When a Si substitutional on C (Si(C)) in CoLa2MgC (P4/mmm) (1/6 substitution) is calculated with PET-OMAD-S (machine-learned potential), the ΔE_sub is 0.07 eV.

When the (11-20) surface of MgCdZnSe3 (P3m1) (6.2 Å film) is calculated with DFT-LDA, the valence band maximum below the vacuum level is 5.97 eV.

When CaHOAt (C2/m) is calculated with LAK, the effective mass of electrons is 0.25 m_0.

We ran GGA-PBEsol on a neutral In vacancy (V(In)) (next to 1 Ag and 8 Au) in In3AgAu6 (P21/m) (40-atom supercell, referenced to the pure elements) and found that its ΔE_f is 1.49 eV.

When the (100) surface plane of CaKClBr2 (Cmcm) (8.4 Å thin film) is calculated with r²SCAN+D3(BJ)-ATM (remark: doubtful: it includes the strain energy of another functional's geometry), the surface energy σ is 0.45 J/m².

When Ag substituting for Cu in Mg4AuCu (I422) (1 in 4) is calculated with HSE12, the density of states N(E) averaged over approximately E_F ± 0.4 eV is 0.290 states/eV per atom.

We ran PET-MAD-S 1.6 (machine-learned potential) on RuTa4 (I4/m) and found that its G_H is 83.34 GPa, its Young's modulus (Voigt–Reuss–Hill average) is 214.8 GPa, its elastic stiffness constant C11 is 273.4 GPa, its elastic stiffness constant C12 is 98.91 GPa, its elastic stiffness constant C13 is 125.1 GPa and its elastic stiffness constant C33 is 280.7 GPa.

We ran PET-MAD-S 1.6 (machine-learned potential) on W4Rh5Zn (P4/mmm) and found that its formation energy per atom is -0.21 eV/atom.